Calculated properties

DFT-r2SCAN run on IrO6Sc2 (space group P4_2/mnm) finished: formation energy = -2.42 eV per atom